Computed values

ordered Zr0.5Ti0.5O2(100) slab (space group I-4m2, No. 119), 5.8 Å thick layer by PET-OMat-S (machine-learned potential) → surface energy γ 0.69 J/m²
ordered ZnS0.5Te0.5(11-20) slab (space group R3m, No. 160), 6.2 Å thick layer by PET-MAD-S 1.6+D3(BJ) (machine-learned potential) → surface energy γ 0.50 J/m²